First-principles data

compound; space group; system; method; remark; result
TiSn2O4; P42/mbc; Zr substituting for Sn (ZrSn), 1 in 8; LDA; doubtful: the moment doesn't fit the electron count, so bands are partly filled on this k-mesh; "total magnetic moment per cell 1.026 μB; maximum site-projected spin moment 0.385 μB"
AgCo4Nb; F-43m; -; PBEsol+DMFT; -; "max. long-lived d moment (PM state) 0.514 μB; maximum equal-time d-shell moment 1.770 μB"
La2PtAl6Si4; R-3m; -; PET-OMat-S (machine-learned potential); -; "G_H 35.40 GPa; polycrystalline Young's modulus (Hill) 92.82 GPa; elastic tensor component C11 135.5 GPa; elastic tensor component C12 61.90 GPa; elastic tensor component C13 51.90 GPa; elastic tensor component C33 134.2 GPa"
MoBaO3; P63/mmc; Bi substituting for Mo (BiMo), 1 in 8; PET-MAD-S 1.6 (machine-learned potential); -; ΔE_sub 3.4 eV
CaKCl3; Cmcm; neutral Cu in an interstitial position (Cu(i)), 30-atom cell, from the pure elements; HSE06; doubtful: it includes the strain energy of another functional's geometry; E_form 4.1 eV
lapieite (NiCuSbS3); -; (010) surface, 7.4 Å film; vdW-DF2; doubtful: it includes the strain energy of another functional's geometry; surface energy σ 0.5 J/m²
VZrSe4(001) surface; P21; 13.1 Å film; HSE06; -; net magnetization 0.2 μB per atom
SnVHf2Se8; P2/m; free-standing 2D crystal, 1 layer; GAM; not the ground state; "electronic density of states near the Fermi level (within about 0.2 eV) 0.435 states/eV per atom; spin polarization near the Fermi level 72.86 %; maximum site-projected spin moment 1.561 μB"
sinoite (Si2N2O); -; In substituting for Si (InSi), 1 in 16; PBEsol; -; "calculated max. energy gap near E_F 4.262 eV; calculated energy gap between occupied and unoccupied states 0.000 eV"
Ag6SiSO8; I41/amd; Na substituting for Ag (5-fold site), 1 in 12; PBEsol; -; "calculated max. energy gap near E_F 0.954 eV; calculated energy gap between occupied and unoccupied states 0.316 eV"
Sc2Ti2Sn2O; I4/mmm; -; LDA; -; electronic density of states near the Fermi level (within about 0.4 eV) 0.869 states/eV per atom
RhMn5(10-10) surface; P-62m; 11.3 Å film; SevenNet-0 (machine-learned potential); -; surface energy σ 2.3 J/m²